Computed values

Compound  Space group  System  Functional  Magnetic moment [μB/atom]
V3Ti2S4Se6  P3m1  on the lattice of Ti2Sn3S4Se6  rVV10  0.22
CuSnF6  P-1  -4.5% uniaxial strain along [010], other dimensions held  HSE06  0.12
Al8CoFeMn2  I4/mmm  -  AM05  0.20
ScRh2Ni  P4/mmm  on the lattice of ScRh2Pt  BEEF-vdW  0.00